Computed values

1. As in the symmetric tilt Σ3(111)/[1-10] GB of fcc Cu, one segregated atom for every 0.66 nm² of boundary: DFT-r2SCAN (remark: not checked against measurements) surface binding energy of the solute relative to a substitutional site in bulk Cu, negative for binding, at the most stable site on either fracture surface -1.33 eV
2. HZO (HfZrO₄) [Pc, no. 7], Y–H defect pair (Y_Zr–Hᵢ), N↑ − N↓ equivalent to 1 μB at q = -1 and 0 μB at q = -2, higher-lying local minimum at q = -2: DFT-HSE06 (remark: one charge is never the lowest (negative U)) ΔQ in the one-dimensional configuration coordinate diagram (-1/-2) 6.24 amu^½ Å, largest single-atom relaxation between charge states -1 and -2 0.70 Å
3. monoclinic hafnium oxide [P2₁/c, no. 14], Ag interstitial (Agᵢ), charge +2, spin 1/2, about Ci symmetry, nucleus: O with 3 Hf at 2.03 to 2.14 Å, 4.74 Å from the atom with the most spin, mean of 2 alike: DFT-HSE06 principal component of A(¹⁷O) with the smallest absolute value -0.76 MHz, ¹⁷O HFC principal value A_ii (second largest in magnitude) -0.87 MHz, ¹⁷O A-tensor eigenvalue of largest magnitude -4.81 MHz, core-polarization contribution to the ¹⁷O isotropic hyperfine coupling constant 1.05 MHz
4. α-cristobalite SiO₂(101) slab with 4.9 single Si–OH groups per square nanometer of surface, reaction La-O-H* + ZnEt2 → La-O-ZnEt* + C2H6 (next cycle's ligand exchange; following O-H* + LaCp3 → O-La(C5H5)2* + CpH and then O-La(C5H5)2* + H2O → O-La(C5H5)(OH)* + CpH and then O-La(C5H5)(OH)* + H2O → O-La(OH)2* + CpH; the grafted La is bonded to two O and two OH of the surface), periodic cell with a 1.63 nm² cross section: r2SCAN+rVV10 (remark: this method missed its lab check on barriers; a higher saddle may lie on the way; other bonds change too; the starting surface has a lower form) E(TS) − E(adsorbed reactants) 0.64 eV
5. InGaZnO₄ (amorphous, surface OH: 6.9 nm⁻²), those unreacted O-H bonds that were held in place (4 per cell) around the step O-H* + HfCl4 → O-HfCl3* + HCl, lateral cell size 1.2 nm²: finite-field PBEsol (remark: not checked against measurements; one small patch, and a learned potential made the glass; the product may have lower forms; each bond is taken as a local mode) summed IR stretch intensity (after the step, E ⊥ surface) 50 km/mol
6. (CH₃)₂NNH₂ adsorbed on Ru(0001) precovered with 3.1 Me-amd per nm², 1.59 nm² cell, Me-amd: N,N'-dimethylacetamidinate: rev-vdW-DF2 shortest interfacial N–Ru bond, adsorbate N to surface Ru 2.30 Å, maximum C-N bond length within the adsorbate 1.46 Å, d(N–N) in the adsorbate 1.45 Å
7. H-terminated Si(110) (one H per surface Si atom), etch step (*Si)(*SiH)2SiH + F(g) → (*Si)(*SiH)2Si• + HF(g) (F• taking H), periodic slab with a lateral area of 1.25 nm²: rev-vdW-DF2//r2SCAN+rVV10 (remark: r2SCAN+rVV10 missed its lab check on barriers; a lower path may exist; no saddle was found; semilocal DFT tends to lower or remove radicals' barriers) effective activation energy E_a,eff (largest rise from any state to any subsequent state, desorption included) 0.21 eV
8. polar orthorhombic (Pca21) ZrO2 with Ba on 6.25% of the cation sites and Nb on 12.5% of the cation sites, stress-free, one quasi-random Zr26Nb4Ba2O64 cell, uniform polarization reversal with the polar and spacer layers swapping roles: DFT-r2SCAN (remark: the same calculation in r2SCAN+rVV10 missed its lab check; real films switch at far lower fields) forward intrinsic coercive field (maximum-slope estimate from the switching path) 8.0 MV/cm, intrinsic coercive field from the maximum slope of the switching path, backward 7.8 MV/cm
9. bare wurtzite ZnO(10-10), ordered monolayer of the thiol C2H6S (R-SH → RS* + H*, R = ethyl, H* on a surface anion), 2.98 molecules per nm², 1 per cell: rev-vdW-DF2 (remark: not checked against measurements) ΔE_rxn per molecule (vs uncoated surface + gas, negative if favourable) -2.01 eV, SAM formation energy per area vs the unfunctionalized surface and gas-phase precursor (favorable when negative) -6.0 eV/nm²
10. the gas-phase protolysis ReCl5 + (CH3)3CNH2 → Re((CH3)3CNH)Cl4 + HCl: PW6B95-D3(BJ)//ωB97X-D3(BJ) (ωB97X-V for some structures) (remark: the same calculation in ωB97M-V missed its lab check on activation energies; strong spin-orbit coupling is left out) enthalpy barrier at 298 K with respect to the free reactants on the triplet potential energy surface 5.0 kJ mol⁻¹
11. amorphous In-Zn-O with In:Zn = 1:5, O atom (bonded to 1 In and 3 Zn; 3.21 Å from the defect) at interstitial H (charge +1; as a hydroxyl; nearest metals Zn at 2.4 Å, Zn at 2.6 Å, Zn at 2.6 Å, Zn at 2.8 Å and Zn at 2.9 Å): LAK on r2SCAN geometries (remark: such values missed their lab check; a learned potential made the glass; includes a lasting rearrangement of the glass) ¹⁷O QCC (C_Q) -2.02 MHz
12. initially clean InP(110) after adsorption of 2.7 I atoms per nm², lateral cell area of 1.47 nm²: RPBE//r2SCAN+rVV10 (remark: a rebuilt layer, which a real surface needn't reach; r2SCAN+rVV10 missed its lab check on level shifts) E_vac(modified) − E_vac(unmodified), each relative to the potential deep in the slab 0.69 eV
13. monoclinic zirconia [P2₁/c, no. 14], Cl–Sr defect pair (ClO–SrZr), net charge +4, oxygen site of coordination number 3, defect symmetry C1: DFT-r2SCAN average Cl–O bond length over 2 bonds to the defect Cl 1.667 Å, total spin magnetic moment 1 μ_B
14. PtF₆ + HBr → PtBrF₅ + HF TS (protolysis, gas phase), triplet pathway, step 2 of 2: ωB97X-D3(BJ) d(H–F) for the bond formed by the reaction 0.95 Å, Mayer bond order of the H–F bond formed in the reaction 0.89
15. Sr- and Mo-codoped o-ZrO₂ (Pca2₁), Sr at 6.25% and Mo at 6.25% of the cation sublattice, zero stress, single Zr₂₈Sr₂Mo₂O₆₄ SQS cell, homogeneous polarization switching with polar and spacer layers interchanged: DFT-r2SCAN (remark: the same calculation in r2SCAN+rVV10 missed its lab check; real films switch at far lower fields) forward intrinsic coercive field (maximum-slope estimate from the switching path) 7.3 MV/cm, intrinsic coercive field from the maximum slope of the switching path, backward 5.2 MV/cm
16. amorphous In-Ga-O with In:Ga = 1:5, Ga atom (bonded to 4 O; to 5 O without the defect; 2.24 Å from the defect) at an O vacancy holding one H (charge -1; as H on metal; the missing O was bonded to 3 Ga; nearest metals Ga at 1.9 Å, Ga at 2.1 Å, Ga at 2.2 Å, Ga at 3.2 Å and Ga at 3.3 Å): HSE06 on r2SCAN geometries (remark: such values missed their lab check; a learned potential made the glass; metals trap two of the electrons, and in HSE06 such forms are almost never as stable as charge +1) gallium-71 quadrupolar coupling C_Q 22.1 MHz
17. Ti5Si3 [P63/mcm], N trapped at a vacancy of Si, N next to 4 Ti: DFT-r2SCAN (remark: not checked against measurements; a site further from the vacancy may bind it more) interstitial N–vacancy binding energy without zero-point correction (positive = attractive) -0.92 eV, binding energy E_b between the vacancy and the N interstitial (zero-point vibrations included, positive if binding is favourable) -0.89 eV
18. hafnon (hafnium silicate), P–vacancy defect pair (PSi–VHf), charge 0, spin 1/2, about C1 symmetry, nucleus: O with 1 Si at 1.63 Å and 2 Hf at 2.11 to 2.26 Å, 2.85 Å from the atom with the most spin: DFT-HSE06 (remark: this charge is never the stable one) PAW-sphere p spin population of the atom 0.013 electrons
19. pristine β-Si₃N₄(10-10), Si atom (bonded to 3 C and Cl) of intact adsorbed SiMe3Cl, surface coverage 0.76 nm⁻²: r2SCAN+rVV10 (remark: at best metastable, as a reacted form is lower) shortest Si–C bond 1.83 Å, d_max(Si–C) 1.86 Å, bonded Si–Cl distance 2.26 Å, height z (z = 0 at the top heavy atom of the adsorbate-free surface) 3.5 Å
20. Al₂SbAs [P-4m2, no. 115], Sn at the Sb position (SnSb), ordered alloy, under the most favorable growth conditions for the defect, Δμ_Sn = 0 eV and Δμ_Sb = -0.48 eV relative to the elemental phases: r2SCAN+rVV10 with HSE06 band edges (remark: the defect may not keep this charge in a larger cell; not checked against measurements) energy of formation for net charge +3 with the electron chemical potential at the VBM 1.72 eV, energy of formation for net charge +2 with the electron chemical potential at the VBM 1.16 eV
21. wurtzite aluminum nitride, Sc–vacancy defect pair (ScAl–VN), charge +1, atom: Sc with 4 N at 2.02 to 2.88 Å, part of the defect: HSE06 ΔSCF on r2SCAN geometries (remark: such values missed their lab check, which had only other elements) Sc 2p binding energy minus that of scandium substituting for aluminum in charge state 0 0.77 eV
22. amorphous Si₄₀O₄₀N₁₈C₁₀H₁₄ cell representing SiOCN with 11 at.% H, one Ne atom, at one cell's bottleneck, in a ring of 8 Si, 2 C, 1 N and 5 O atoms, centred 2.07 Å from the nearest atom of the undisturbed glass, closest contact Ne to H 2.28 Å, at the transition state: r2SCAN+rVV10 (remark: the glass is a bond-switching model) neon partial charge from Bader analysis -0.04 e, largest single-atom displacement of the glass network 0.95 Å, glass strain energy 0.19 eV
23. initially bare NiAl(110), after adsorbing 13.0 N per nm², reaction 1/2 N2(g) → N(surface), 0.92 nm² cell: r2SCAN+rVV10 (remark: this method missed its lab check; a rebuilt layer, which a real surface needn't reach; its electronic state is in doubt; r2SCAN+rVV10's magnetism here may be an artefact) mean energy change of the reaction on going from zero to this coverage -0.72 eV
24. niobium trialuminide (NbAl₃) [I4/mmm, no. 139], solute V atoms, element-rich limits at μ_i = μ_i(pure element) or where a vacancy formation energy reaches zero, other compounds neglected: DFT-r2SCAN (remark: this method missed its lab check; this route is in doubt) equilibrium E_a for Al-vacancy-assisted diffusion from the ground-state site, Nb-rich 2.90 eV, activation energy for Al-vacancy-mediated diffusion at equilibrium under Al-rich conditions, referenced to the most stable site 5.98 eV
25. amorphous In₂O₃, O atom (bonded to 3 In at 2.07 to 2.18 Å), defect-free, melt-quenched sample 5: HSE06 on r2SCAN geometries (remark: such values missed their lab check; a learned potential made the glass) ¹⁷O QCC (C_Q) 5.37 MHz
26. a free-standing (110) film of 4 cation layers cut from α-PbO2-type (Pbcn) GeO2, indexed on a 4.3 × 5.3 × 4.8 Å cell, with 2 H2O taken up on each face per 33 Å² cell: one-shot HSE06 on r2SCAN+rVV10 orbitals and geometries (remark: not checked against measurements) E_rel (refs. bulk P42/mnm rutile and free H₂O, 0 K) 20.2 meV per cation, bulk energy difference ΔE (parent crystal minus P42/mnm rutile) 115 meV per cation
27. AbA–BcB stacking of bilayer MoSSe with its Se-Mo-S sheets in Se-to-Se contact, layers pressed together at 2 GPa, registry given from bottom to top, anions as capital letters: rev-vdW-DF2 with spin-orbit coupling (remark: not checked against measurements) VB edge position at Γ relative to E_vac on the upper side -5.987 eV, VBM weight on layer 1 from the bottom 44 %, VBM weight on layer 2 from the bottom 56 %, conduction-band minimum (CBM) located 0.55 of the way from Γ to K, measured from the upper-surface vacuum level -4.830 eV, layer 1 contribution to the CBM (layers counted from the bottom) 60 %, layer 2 contribution to the CBM (layers counted from the bottom) 40 %
28. the third transition state in the aqueous cleavage of the Ge-N bond of GeF3-NHGe(OH)3 (a cluster model of the oxidised surface of a nitride of Ge) by acid hydrolysis with H3O⁺, 3 further explicit waters, etchant at 1 mol/L, associative path; at this point: H transfer: B3LYP-D4/C-PCM Ge(central)–N(leaving) bond length 1.948 Å, imag. freq. (abs. value) 326 cm^-1
29. TaC [Fm-3m], in shear on (001) along [110], other stresses relaxed: DFT-r2SCAN interatomic distance of the most elongated Ta-C neighbor pair at 0% applied shear strain 2.231 Å, interatomic distance of the most elongated Ta-C neighbor pair at 1.4% applied shear strain 2.231 Å, interatomic distance of the most elongated Ta-C neighbor pair at 3.5% applied shear strain 2.233 Å, interatomic distance of the most elongated Ta-C neighbor pair at 7% applied shear strain 2.239 Å, interatomic distance of the most elongated Ta-C neighbor pair at 10.5% applied shear strain 2.250 Å, interatomic distance of the most elongated Ta-C neighbor pair at 14% applied shear strain 2.266 Å
30. alpha-Al2O3 [R-3c], C on O's site, charge +4, atom: O with 1 C at 1.32 Å and 2 Al at 1.96 to 1.99 Å, 1.3 Å from the defect: HSE06 ΔSCF on r2SCAN geometries (remark: such values missed their lab check; metastable, as the same atoms form a lower defect) ΔE_B(O 1s) relative to the perfect crystal 4.68 eV
31. the gas-phase protolysis NiCl2 + CH3CH2OH → Ni(CH3CH2O)Cl + HCl: r2SCAN-D4//ωB97X-D3(BJ) (remark: the same calculation in ωB97M-V missed its lab check on transition metals' reaction enthalpies) ΔH_rxn at 298 K 42.1 kJ mol⁻¹
32. amorphous Ga-Zn-O with Ga:Zn = 1:2, Ga atom (bonded to 4 O; 3.47 Å from the defect) at an O vacancy (charge 0; the missing O was bonded to 1 Ga and 2 Zn; nearest metals Zn at 1.3 Å, Ga at 1.6 Å, Zn at 1.7 Å, Zn at 3.4 Å and Ga at 3.5 Å): DFT-r2SCAN (remark: not checked against measurements; a learned potential made the glass; with the core hole its sign may differ) initial-state Ga 1s core-level binding energy shift relative to the Ga average in the defect-free film 0.26 eV, Ga 1s binding energy shift without final-state effects, relative to the same atom in the absence of the defect -0.03 eV